Calculated properties

Calculations on AgHg2InS4 [Cm] with r²SCAN yield a formation energy of -0.4 eV per atom.

Calculations on ordered In0.4Al0.6P0.8Sb0.2 [R3m] (biaxially strained by +2% in the (11-20) plane, cell otherwise fixed) with GGA-PBEsol yield a lowest optical phonon at the zone centre (negative if imaginary) of 41.14 cm⁻¹.

With r²SCAN, we obtain for ordered Mg0.5Cd0.5S0.5Te0.5 [Pmm2] (biaxial ε_∥ = -4.5%, (001) plane) a longest distance from Te to its first shell of neighbours of 2.774 Å and a strain normal to the (001) plane of 6.290 %.

Calculations on WMo3Se8 [P-6m2] with r2SCAN+D3(BJ) yield a lattice constant a of 3.300 Å, a lattice constant c of 26.06 Å, a density of 7.455 g/cm³, a mean distance to the nearest neighbour of 2.526 Å, a shortest distance from Mo to its first shell of neighbours of 2.524 Å and a longest distance from Mo to its first shell of neighbours of 2.525 Å.

With GGA-PBEsol, we obtain for ScHf3Zr2 [P-62m] a lowest optical phonon at the zone centre (negative if imaginary) of 95.66 cm⁻¹.

Calculations on Rb2AuCuSe2 [C2/m] (+1% axial strain in the [001] direction) with GGA-PBEsol yield a lowest optical phonon at the zone centre (negative if imaginary) of 23.67 cm⁻¹, a mean electronic relative permittivity of 5.055 and a long-wavelength refractive index (mean over directions) of 2.248.

Calculations on GdIr2Si2 [I4/mmm] (biaxial ε_∥ = +2%, (001) plane) with LDA+U yield a net magnetic moment of 0.0 μB per atom.

With r²SCAN, we obtain for Ga2AlNAs2 [I-4m2] (at 2.5 GPa) a lattice constant a of 3.719 Å, a lattice constant c of 15.61 Å, a density of 5.080 g/cm³, a mean distance to the nearest neighbour of 2.230 Å, a shortest distance from N to its first shell of neighbours of 2.085 Å and a longest distance from N to its first shell of neighbours of 2.085 Å.

With optB88-vdW, we obtain for CuZnIn2 [P63/mmc] a density of states within about 0.2 eV of the Fermi level of 0.339 states/eV per atom.

Calculations on HfRu2Ge [Fm-3m] with HSE yield a calculated smallest direct gap of 0.584 eV.

With B3LYP+SOC, we obtain for pyrochlore Ca2Ta2O7 (-3% axial strain in the [111] direction) a calculated band gap of 4.0 eV.

With N12, we obtain for NiCo4Pd [P2/m] a formation energy of 0.0 eV per atom.

Calculations on Ni4AgSb [C2/m] with r²SCAN yield a lowest optical phonon at the zone centre (negative if imaginary) of 40.81 cm⁻¹.

With GGA-PBEsol, we obtain for Ge3SeTe2 [P3m1] (biaxial ε_∥ = +2.4%, (0001) plane) a calculated band gap of 0.4 eV.

With r²SCAN, we obtain for AgCuCdSiTe4 [I-4] (biaxial ε_∥ = +1%, (110) plane) a lowest optical phonon at the zone centre (negative if imaginary) of 35.57 cm⁻¹.

With MACE-MPA-0 (machine-learned potential), we obtain for CsYRuH6 [F-43m] a formation energy of -0.2 eV per atom.

With r²SCAN, we obtain for KYSe2 [R3m] a lowest optical phonon at the zone centre (negative if imaginary) of 91.99 cm⁻¹, a mean lattice thermal conductivity at 300 K of 4.330 W/(m K), a lattice thermal conductivity across the c axis at 300 K of 5.647 W/(m K), a lattice thermal conductivity along the c axis at 300 K of 1.696 W/(m K) and a mean lattice thermal conductivity at 300 K with a single isotope of each element of 4.423 W/(m K).

With SevenNet-l3i5+D3(BJ) (machine-learned potential), we obtain for Na2TlPO4 [I-42m] (remark: without LO-TO splitting) a highest zone-center phonon frequency of 941 cm⁻¹.

With GGA-PBEsol, we obtain for CaRhSn [P4/nmm] a bulk modulus of 65 GPa.

Calculations on ordered Ca2Sb0.5As0.5 [P4/mmm] with GGA-PBEsol yield a formation energy of -0.9 eV per atom.

Calculations on Ca2Zn2Al [Immm] with PET-MAD-S 1.6 (machine-learned potential) (remark: without LO-TO splitting) yield a highest zone-center phonon frequency of 270 cm⁻¹.

With MACE-MPA-0 (machine-learned potential), we obtain for SrCd2O3 [P-3m1] a formation energy of -1.7 eV per atom.

Calculations on Ga3Al3TeSe2S3 [P31m] (biaxial ε_∥ = -2%, (0001) plane) with PET-OMat-S+D3(BJ) (machine-learned potential) yield a volume of 23 Å³ per atom.

Calculations on Ag2O [P42/mnm] with r²SCAN yield a density of 8.140 g/cm³, a mean distance to the nearest neighbour of 2.184 Å, a lattice constant a of 5.571 Å, a lattice constant c of 3.046 Å and a mean distance from Ag to its 3 nearest neighbours of 2.277 Å. In experiments on Ag2O (Pn-3m), the density is 7.14 g/cm³ (298 K).